Computed values

[rev-vdW-DF2 on r2SCAN+rVV10 geometries] SiO2 in a low-density amorphous state, one CO2 molecule, at one cell's lowest site, centred 3.04 Å from the nearest atom of the undisturbed glass, closest contact O to O 2.95 Å (remark: not checked against measurements; the glass is a bond-switching model): ΔE_sol (free gas → dissolved state, negative if exothermic) = -0.35 eV